## tetragonal Ti4WRu3 [P4/mmm, no. 123], (110) face, 8.6 Å film
r2SCAN results
work function Φ: 4.65 eV

## cubic GeC2N4 [Pn-3m, no. 224]
MS0 results
mean atomic volume: 22.7 Å3/atom

## rhombohedral NaF3 [R-3m, no. 166], (11-20) face, 3.7 Å film
r2SCAN results
E_vac − E_CBM: 5.93 eV

## CaTaNO2 [I4/mcm], W substituting for Ta, 1 in 8
r2SCAN results
calculated E_LUMO − E_HOMO: 0.000 eV